- Ge3Si2C (Cm), (010) surface, 3.6 Å film: DFT (PBE) CBM depth below vacuum 4.25 eV
- orthorhombic HgSeTe2Zn2 (100) surface (Imm2, #44), 4.3 Å film: DFT (PBE) CBM depth below vacuum 3.50 eV
- CuPt-type AlInP2 (11-20) surface, 8.0 Å film: r2SCAN+D3(BJ) CBM depth below vacuum 4.06 eV
- SSeSn, two-dimensional crystal: PW91 (remark: doubtful) CBM depth below vacuum 5.34 eV
- corundum-type Ga2O3 (0001) surface, 11.2 Å film: PBE+D4 CBM depth below vacuum 4.02 eV [experiment: Ga2O3 (C2/m): electron affinity = 4 eV]
- PbBr2 (R-3m), sheet, 2 layers: hybrid DFT (HSE06) CBM depth below vacuum 4.06 eV
- rocksalt SnTe (001) surface, 15.7 Å film: DFT (PBEsol) CBM depth below vacuum 3.91 eV [experiment: SnTe (cubic, Fm-3m): electron affinity = 4.5 eV (298 K)]
- 9R-ZnS (R3m), (11-20) surface, 7.5 Å film: revTPSS CBM depth below vacuum 3.13 eV [experiment: ZnS (phase not stated): electron affinity = 3.8 eV]